DFT results

Formula	System	Functional	Remark	Result
4H-SiC (P63mc) with a substitutional Te concentration of 3.0×10²¹/cm³ (6.25% of C lattice sites)	neutral impurity under periodic boundary conditions, hexagonal-layer site surrounded by 4 Si, site-symmetry group 3m, cell held at the undoped r2SCAN lattice, without spin-orbit coupling	LAK on r2SCAN geometries	not checked against measurements; another form is close in energy, and other methods may prefer it; the conduction band edge is ill-defined	shift of the lowest split CBM level upon doping -0.554 eV; fraction of conduction-band-edge spectral weight in the lowest of the split levels 15 %; doping-induced shift of the second-lowest level of the split conduction band edge -0.094 eV; spectral weight carried by the second-lowest level arising from the conduction-band-edge splitting 36 %; doping-induced shift of the third-lowest CBM sublevel 0.277 eV; spectral weight of the third-lowest level into which the conduction band edge splits 28 %
Ge-substituted InAs (F-43m, In-site dopant fraction 6.25%, dopant concentration 1.1×10²¹ cm⁻³)	neutral dopants in a periodic supercell, lattice constants fixed at the undoped r2SCAN+rVV10 values, without SOC	LAK on r2SCAN geometries	not checked against measurements	shift of the lowest split CBM level upon doping -0.293 eV; fraction of conduction-band-edge spectral weight in the lowest of the split levels 89 %; doping-induced shift of the second-lowest level of the split conduction band edge 1.318 eV; spectral weight carried by the second-lowest level arising from the conduction-band-edge splitting 9 %
SiGe:N (F-43m, N_N = 8.7×10²⁰ cm⁻³, 3.7% of Ge sites)	long-range-ordered alloy, periodic impurities in the neutral charge state, lattice vectors from r2SCAN before doping, defect point group 3m, SOC off	TASK on r2SCAN geometries	not checked against measurements; another form is close in energy, and other methods may prefer it; the conduction band edge is ill-defined	doping-induced conduction band edge shift ΔE$_c$ for the lowest split level (majority spin) -0.188 eV; spectral weight carried by the lowest component of the split majority-spin conduction band edge 45 %; 2nd-lowest majority-spin CBM sublevel shift (doped minus undoped) 0.167 eV; spectral weight of the second-lowest level into which the conduction band edge splits (majority spin) 38 %; shift on doping of the third-lowest level into which the conduction band edge splits (majority spin) 0.484 eV; spectral weight of the third-lowest level into which the conduction band edge splits (majority spin) 8 %
heavily bismuth-doped germanium (Fd-3m, 3.12% of sites substituted, 1.4×10²¹ cm⁻³)	non-SOC calculation, ordered array of neutral impurities, host at its undoped r2SCAN lattice constants, conduction band edge defined at L	TASK on r2SCAN geometries	not checked against measurements	shift of the lowest split CBM level upon doping -0.398 eV; fraction of conduction-band-edge spectral weight in the lowest of the split levels 23 %; doping-induced shift of the second-lowest level of the split conduction band edge -0.071 eV; spectral weight carried by the second-lowest level arising from the conduction-band-edge splitting 72 %
4H-SiC (P63mc) with B on 6.25% of the C sites (3.0×10²¹ cm⁻³)	periodic array of neutral dopants, site beside 4 Si (quasi-cubic), at the undoped r2SCAN lattice, site symmetry 3m, no spin-orbit coupling	r2SCAN	not checked against measurements; another form is close in energy, and other methods may prefer it; its carriers are neither clearly free nor bound	doping-induced energy shift of the lowest sublevel of the split minority-spin conduction band minimum 0.023 eV; weight of the conduction band minimum (CBM) state in its lowest split level, minority spin 52 %; change in energy with doping of the next-to-lowest level split from the bottom of the conduction band, for minority spin 0.341 eV; 2nd-lowest E$_c$ sublevel spectral weight (minority spin) 42 %
Cl-doped 2H-MoSe$_2$ (P63/mmc, 6.25% of Se sites substituted, 2.0×10²¹ cm⁻³)	layered bulk, neutral dopants in a periodic supercell, undoped r2SCAN+rVV10 lattice parameters, without SOC	LAK on r2SCAN+rVV10 geometries	not checked against measurements; its carriers are neither clearly free nor bound; the conduction band edge is ill-defined	doping-induced conduction band edge shift ΔE$_c$ for the lowest split level (majority spin) -0.622 eV; spectral weight carried by the lowest component of the split majority-spin conduction band edge 14 %; 2nd-lowest majority-spin CBM sublevel shift (doped minus undoped) -0.167 eV; spectral weight of the second-lowest level into which the conduction band edge splits (majority spin) 55 %; shift on doping of the third-lowest level into which the conduction band edge splits (majority spin) 0.134 eV; spectral weight of the third-lowest level into which the conduction band edge splits (majority spin) 16 %
4H-SiC (P63mc) with a substitutional In concentration of 1.0×10²¹/cm³ (2.08% of C lattice sites)	neutral impurity under periodic boundary conditions, hexagonal-layer site surrounded by 4 Si, site-symmetry group 3m, cell held at the undoped r2SCAN lattice, without spin-orbit coupling	HSE06 on r2SCAN geometries	not checked against measurements; another form is close in energy, and other methods may prefer it	doping-induced energy shift of the lowest sublevel of the split minority-spin conduction band minimum -0.159 eV; weight of the conduction band minimum (CBM) state in its lowest split level, minority spin 23 %; change in energy with doping of the next-to-lowest level split from the bottom of the conduction band, for minority spin 0.077 eV; 2nd-lowest E$_c$ sublevel spectral weight (minority spin) 70 %
niobium-doped β-Ga$_2$O$_3$ (C2/m) at a doping level of 9.5×10²⁰ cm⁻³ (2.5% of the gallium sites)	ordered neutral dopants, site CN = 6 (O neighbors), undoped-host lattice (r2SCAN), site sym. m, w/o SOC	TASK on r2SCAN geometries	not checked against measurements; its carriers are neither clearly free nor bound	doping-induced conduction band edge shift ΔE$_c$ for the lowest split level (majority spin) -0.139 eV; spectral weight carried by the lowest component of the split majority-spin conduction band edge 9 %; 2nd-lowest majority-spin CBM sublevel shift (doped minus undoped) 0.060 eV; spectral weight of the second-lowest level into which the conduction band edge splits (majority spin) 88 %
4H-SiC (P63mc) with Al on 1.56% of the C sites (7.6×10²⁰ cm⁻³)	periodic array of neutral dopants, site beside 4 Si (hexagonal), at the undoped r2SCAN lattice, site symmetry 3m, no spin-orbit coupling	TASK on r2SCAN geometries	not checked against measurements; another form is close in energy, and other methods may prefer it	doping-induced energy shift of the lowest sublevel of the split minority-spin conduction band minimum -0.103 eV; weight of the conduction band minimum (CBM) state in its lowest split level, minority spin 30 %; change in energy with doping of the next-to-lowest level split from the bottom of the conduction band, for minority spin 0.033 eV; 2nd-lowest E$_c$ sublevel spectral weight (minority spin) 66 %
P-doped 2H-MoTe$_2$ (P63/mmc, 6.25% of Te sites substituted, 1.6×10²¹ cm⁻³)	layered bulk, neutral dopants in a periodic supercell, undoped r2SCAN+rVV10 lattice parameters, without SOC	r2SCAN on r2SCAN+rVV10 geometries	not checked against measurements; its carriers are neither clearly free nor bound	shift of the lowest split CBM level upon doping 0.042 eV; fraction of conduction-band-edge spectral weight in the lowest of the split levels 53 %; doping-induced shift of the second-lowest level of the split conduction band edge 0.145 eV; spectral weight carried by the second-lowest level arising from the conduction-band-edge splitting 32 %
Ge (Fd-3m) with As on 1.56% of the Ge sites (6.8×10²⁰ cm⁻³)	periodic array of neutral dopants, at the undoped r2SCAN lattice, no spin-orbit coupling, conduction band edge taken at L	LAK on r2SCAN geometries	not checked against measurements	shift of the lowest split CBM level upon doping -0.340 eV; fraction of conduction-band-edge spectral weight in the lowest of the split levels 16 %; doping-induced shift of the second-lowest level of the split conduction band edge -0.037 eV; spectral weight carried by the second-lowest level arising from the conduction-band-edge splitting 81 %
Ge (Fd-3m) doped with 1.56 at.% substitutional Te (6.8×10²⁰ cm⁻³)	non-SOC calculation, ordered array of neutral impurities, host at its undoped r2SCAN lattice constants, conduction band edge defined at L	TASK on r2SCAN geometries	not checked against measurements	shift of the lowest split CBM level upon doping -0.451 eV; fraction of conduction-band-edge spectral weight in the lowest of the split levels 17 %; doping-induced shift of the second-lowest level of the split conduction band edge -0.060 eV; spectral weight carried by the second-lowest level arising from the conduction-band-edge splitting 74 %